{"compound": "Lu2Si4TaNbO16", "space_group": "#115", "method": "r²SCAN+rVV10", "conduction-band effective mass [m_e]": 2.03}